First-principles data

formula	symmetry	case	theory	remark	result
amorphous InGaZnO_x (In/Ga/Zn molar ratio 1/1/2)	-	O atom (bonded to 3 In and 1 Zn; 2.95 Å from the defect) at an O vacancy holding one H (charge +1; as H on metal; the missing O was bonded to 1 Ga and 2 Zn; nearest metals Zn at 1.7 Å, Zn at 1.8 Å, Ga at 2.6 Å, Zn at 3.1 Å and Ga at 3.2 Å)	HSE06 on r2SCAN geometries	such values missed their lab check; a learned potential made the glass	NQCC C_Q for ¹⁷O 3.69 MHz
wurtzite AlN co-doped with Hf on 4.17% of cation sites and C on 4.17% of anion sites	-	stress-free, one quasi-random Al46Hf2C2N46 cell, lowest unconstrained path found for polarization reversal in 48 formula units	r2SCAN+rVV10	-	saddle-point volume per cation site 21.49 Å^3; c/a at the transition state 1.585; theoretical band-gap energy (at the transition state) 3.9 eV
monolayer NbOBr2 in the NbOI2 structure	-	in a form with no polar shift, on the polar form's lattice	DFT (LDA)	not checked against measurements; it has no polar well	energy relative to the polar phase 0.0 meV per 8-atom cell
second transition state in the aqueous cleavage of the Si-N bond of Si(OH)3-N(SiH3)2 (a cluster model of silicon nitride) by water	-	3 further explicit waters, in pure water, associative path; at this point: H transfer	ωB97M-V/SMD//B3LYP-D4	-	Si–N(leaving group) Wiberg bond index 0.55; intrinsic atomic orbital partial charge on the central silicon atom 1.83 e; IAO-derived partial atomic charge on the N being displaced -1.23 e
amorphous SiO2 with 4.1 OH groups/nm²	-	C atom (in C4H10OSi; bonded to 2 H, C and Si) of the adsorbed product of the step O-H* + O-Si(nPr)(OMe)2* → (O)2Si(nPr)(OMe)* + MeOH (earlier: Si(nPr)(OMe)3 binds at O-H and loses OMe as MeOH), coverage 0.69 per nm²	HSE06 ΔSCF on r2SCAN+rVV10 geometries	its lab check passed, but had no case like this; one small patch, and a learned potential made the glass; the surface is metastable, as it has a lower form; the product may have lower forms	EB(C 1s) (adsorbate-free surface E_vac = 0, calibrated to one experimental line) 290.28 eV
the gas-phase dissociative electron attachment e⁻ + MoOFCl → MoOCl + F⁻	-	-	PBE0-D3(BJ)//ωB97X-D3(BJ)	not checked against measurements	thermochemical threshold Eth(0 K) 2.29 eV
atomic H adsorbed on Mo(110) precovered with 8.0 H per nm²	-	1.12 nm² cell	rev-vdW-DF2	-	nearest surface Mo distance from adsorbate H 1.90 Å
aqueous equilibrium [SiO2(OH)2]²⁻ + C2H5NO2 + H2O ⇌ [Si(C2H4NO2)(OH)5]²⁻	-	ligand, in any protonation state: glycinate	PBE0-D3(BJ)/SMD//B3LYP-D4 with no outer waters	not checked against measurements, and ωB97M-V/SMD's mean absolute error on binding constants is 8.1 log units	log10 equilibrium constant (25 °C) -1.7
isolated neutral Be–Al atom pair	-	lowest electronic state found, spin-unrestricted	scalar-relativistic r2SCAN	-	⟨S²⟩ at 0.6 Å 3.75; ⟨S²⟩ at 0.7 Å 3.76; ⟨S²⟩ at 0.8 Å 3.76; ⟨S²⟩ at 0.9 Å 3.76; ⟨S²⟩ at 1 Å 3.76; ⟨S²⟩ at 1.1 Å 3.76
free-standing puckered SnSe ML with S at one Se site	-	-	r2SCAN+rVV10	-	thermodynamically stable charge state with the Fermi level at mid-gap 0.00 e
bare Si(100) slab with p(2×2) dimer buckling	-	I atom (in I3Ti; bonded to Ti, and to Si of the surface; one of 2 alike) of reacted TiI4 (split into I3Ti (on Si) and I (on Si)), coverage 0.85 per nm²	r2SCAN ΔSCF on r2SCAN+rVV10 geometries	its lab check passed, but had no case like this; other products may be lower	EB(I 3d5/2) (adsorbate-free surface E_vac = 0, calibrated to one experimental line) 625.05 eV
vacancy-compensated Li-doped wurtzite Zn0.67Mg0.33O (Li on 8.33% of cation sites, vacancies on 4.17% of O sites)	-	stress-free, one quasi-random Zn28Mg16Li4O46 cell, single domain	DFT-r2SCAN	the same calculation in r2SCAN+rVV10 missed its lab check	d33 16.3 pm/V; d31 -7.1 pm/V; d15 -10.6 pm/V; d33,f (clamped film, along c) 8.53 pm/V
single Co adatom on Cu(111) with both in-plane lattice constants reduced by 1.5%	-	-	transition-state theory on RPBE with r2SCAN+rVV10's prefactor	not checked against measurements; only a scale, as the barrier is under 3 kT	Γ_hop per path in the easiest direction at 25 °C 5e+11 s⁻¹; Γ_hop per path in the easiest direction at 100 °C 6.6e+11 s⁻¹; Γ_hop per path in the easiest direction at 250 °C 9.1e+11 s⁻¹; Γ_hop per path in the easiest direction at 400 °C 1.1e+12 s⁻¹
gaseous Ru(O2CH)2⁻	-	anion of: bis(formato)ruthenium	ωB97M-V//ωB97X-D3(BJ)	a ground state's spin is unsure	ground-state 2S + 1 value 2
SF6 on freestanding 1L-MoS2	-	coverage 0.72 per nm², intact	RPBE-D3//r2SCAN+rVV10	not checked against measurements	adsorption energy E_ads (negative = exothermic) -0.20 eV
La(Hf) substitutional point defect at the 180° domain wall with (010) wall plane in FE orthorhombic Pca2_1 HfO2	-	with the tetragonal pattern reversed and the polar layers in register, which is locally Pbca, charge -1, defect at (0, 0, 0) of the non-polar parent's cell, one defect per 106 Å² of wall, wall moving with oxygen crossing the cation plane	HSE06 on r2SCAN+rVV10 geometries	not checked against measurements; uncorrected for its images' field, which can attract the wall	energy barrier for the domain wall to step through the defect in the easier direction 1.740 eV; domain-wall step barrier through the defect, harder direction 1.821 eV; overall DW propagation barrier across the defect site (easier direction) 1.827 eV; overall energy barrier for the domain wall to pass the defect, harder direction 1.909 eV
interstitial O at the (9 -5 -4 -3)/(-3 8 -5 -7) asymmetric grain boundary (77°) of hcp Ru	-	site ranked 98 of 116 from the most stable by a learned potential, 1.09 solute atoms per nm²	RPBE	not checked against measurements; may depend on the cell's size	binding energy relative to the solute's most stable bulk Ru site, negative when bound -0.20 eV
HfO2-covered GaAs(110)	-	mean line of the regular O atoms inside the amorphous HfO2 in a stack	PBEsol on HSE06 geometries	one small model of the interface	standard deviation of the initial-state O 1s core-level shift across atoms 0.27 eV
amorphous Si3N4 with F and NH surface densities of 4.3 and 4.3 nm⁻², respectively	-	reaction HfCp(NMe2)3 → Hf(C5H5)(NMe2)2* + NMe2* (opening one of the surface's Si-N bonds; HfCp(NMe2)3 = (cyclopentadienyl)tris(dimethylamido)hafnium), 1.16 nm² cell	HSE06-D3(BJ)//r2SCAN+rVV10	not checked against measurements; its edge-sharing tetrahedra may be unusually reactive; one patch of a glass that a learned potential made; the slab has a lower form	energy change of reaction from isolated reactants to adsorbed products -1.21 eV
gas-phase ion-pair dissociation e⁻ + HfCl3(OH) → HfCl2(OH)⁺ + Cl⁻ + e⁻	-	-	r2SCAN-D4//ωB97X-D3(BJ)	not checked against measurements	thermochemical threshold Eth(0 K) 9.07 eV
loss of one H atom from adsorbed CHCHNH2 to the surface, forming CHCHNH* and H*, on Si-terminated NiSi2(111)	-	-	rev-vdW-DF2	-	N-H bond length in the transition state (breaking bond) 1.46 Å; magnitude of the TS imaginary frequency with the slab atoms held fixed 1301 1/cm; net adsorbate charge at the transition state from Bader analysis -1.17 e; zero-point energy contribution to the forward activation barrier -0.16 eV
gaseous TaCl3(NMe2)	-	name: trichloro(dimethylamido)tantalum	PBE0-D3(BJ)//ωB97X-D3(BJ)	not checked against measurements	ionization energy without geometry relaxation 6.85 eV; AIE 6.40 eV; VEA 0.58 eV
m-zirconia	-	interstitial nitrogen atom (N_i), charge -2, spin 1/2, about C1 symmetry	DD-PBE0 on HSE06 geometries	this charge is never the stable one	N↑ − N↓ summed over all N atoms 0.74 electrons; N↑ − N↓ summed over all O atoms 0.28 electrons; N↑ − N↓ summed over all Zr atoms -0.01 electrons
tetragonal (P4mm) BaTiO3(001) sandwiched between RuO2-terminated SrRuO3(001) electrodes under short-circuit conditions	-	17 cation planes thick, ending in BaO, at -1% biaxial strain, cubic perovskite SrRuO3 strained to fit the film, abrupt single-domain model	r2SCAN+rVV10	not checked against measurements	lowest eigenvalue of the in-plane strain tensor of the electrode matched to the film (tension positive) 0.2 %; maximum in-plane principal strain applied to the electrode to match the film (positive for tension) 0.2 %
amorphous InGaZnO4 with 6.9 OH/nm²	-	reaction HfCl4 → HfCl3* + Cl* at a full inhibitor layer of aniline (bound by aniline + OH* → C6H6N* + H2O; 4.3 per nm²), less one molecule per cell,, 1.16 nm² cell	optB88-vdW//r2SCAN+rVV10	not checked against measurements; one patch of a glass that a learned potential made; the slab has a lower form	energy change of reaction from isolated reactants to adsorbed products -1.17 eV
the gas-phase dissociative ionization e⁻ + Ti(NH2)2(NMe2) → Ti(NH2)2 + NMe2⁺ + 2 e⁻	-	-	B2GP-PLYP-D3(BJ)//ωB97X-D3(BJ)	not checked against measurements; a ground state's spin is unsure; the ion is taken intact, though it has a lower isomer	thermochemical threshold Eth(0 K) 12.48 eV
reaction Si2* → 2 Si* on Si-terminated MnP-type RhSi(011) (axes b < a < c)	-	-	harmonic transition-state theory on rev-vdW-DF2	this method missed its lab check on barriers	log10(kf/s⁻¹) at 200 °C 11.8; log10(kf/s⁻¹) at 300 °C 12.0; log10(kf/s⁻¹) at 400 °C 12.1; base-10 logarithm of the per-site reverse rate constant in s⁻¹ at 300 °C and unit coverages 8.0
interstitial H near the Si3N4/Al0.25Ga0.75N interfaces on both polar faces	-	1.2 Å into the Al0.25Ga0.75N from interface 1, the metal face, (0001), of Al0.25Ga0.75N against Si3N4, bonded to 1 N at charge +1, bonded to 2 Al + 1 Ga at charge -1	DFT-r2SCAN	one site in one model; the H stays a proton, with its electrons on the stack's own atoms; its depth differs with its charge; the same calculation in HSE06 missed its lab check	effective correlation energy U_eff at charge state 0 -1.24 eV
gaseous InF3(OMe2)	-	name: (dimethyl ether)trifluoroindium	ωB97X-D3(BJ)	-	zero point energy (ZPE) 2.388 eV
hexagonal germanium	P6_3/mmc	I1-type BSF on (0001)	DFT-r2SCAN	not checked against measurements	fault energy per unit area -44.3 mJ/m²; unrelaxed fault energy -42.3 mJ/m²
orthorhombic NaAuSn	Pnma	r2SCAN structure, axes b < a < c	HSE06 + Boltzmann transport with a constant relaxation time	the same calculation in r2SCAN missed its lab check on Hall coefficients for a constant mean free path	weak-field ordinary Hall coefficient at 295 K with the magnetic field along the a axis 0.528 ×10⁻¹⁰ m³/C; initial slope dρ_H/dB of the ordinary Hall resistivity for B ∥ b at 295 K (negative if electron-like) -2.27 ×10⁻¹⁰ m³/C; RH (ordinary, B → 0, B ∥ c, T = 295 K, negative if electron-like) -5.94 ×10⁻¹⁰ m³/C; orientationally averaged weak-field ordinary Hall coefficient at 295 K -2.56 ×10⁻¹⁰ m³/C
a bilayer of α-In2Se3-type Ga2S3 (fourfold side down) midway between AbBcA BaAcB and AbBcA CbBaC stacking	-	sites lettered from the bottom, anions in capitals	optB86b-vdW	not checked against measurements	out-of-plane potential difference (top minus bottom, in vacuum) -2793.7 mV